Simulation summary

We ran one-shot HSE06 on r2SCAN+rVV10 orbitals and geometries on a free-standing (101) film of 6 cation layers cut from anatase (I41/amd) TiO2 (2×1 cell, bare, doped with 2 Gd for Ti and 1 O vacancy per 39 Å² cell, dopants in the second cation layer) (remark: not checked against measurements; one-shot gaps come out too wide in this compound; the k-mesh can miss a band edge; 4f levels left out) and found that its χ (dopant-side surface) is 3.62 eV, its χ (surface far from the dopants) is 4.12 eV and its theoretical energy band gap (counting any surface states) is 4.3 eV. We ran one-shot HSE06 on r2SCAN+rVV10 orbitals and geometries on a freestanding (111) film of cubic-phase CeO2 (fluorite, space group Fm-3m) with a thickness of 6 cation layers (p(1×2) cell, clean slab) (remark: not checked against measurements; one-shot gaps come out too wide in this compound; the k-mesh can miss a band edge) and found that its average bulk-based EA of the two surfaces is 2.78 eV. We ran r2SCAN+rVV10 on a free-standing (101) film of 8 cation layers cut from non-polar orthorhombic (Pbcn) Hf0.5Zr0.5O2 (indexed on a 4.9 × 5.7 × 5.2 Å cell, Hf and Zr in alternate planes, bare) (remark: not checked against measurements; it may have no barrier to the lower form; only metastable; the k-mesh can miss a band edge) and found that its electron affinity measured from the bulk EC to the lower of the two surface vacuum levels is 2.09 eV. When an M-phase (P21/c) HfO2 (011) film with 8 layers of metal ions and vacuum on both sides (2 N substituted for 3 O, 1× per 37 Å² surface cell on each side) is calculated with one-shot HSE06 on r2SCAN+rVV10 orbitals and geometries (remark: not checked against measurements; the k-mesh can miss a band edge), the electron affinity χ (two-surface average) is 1.32 eV.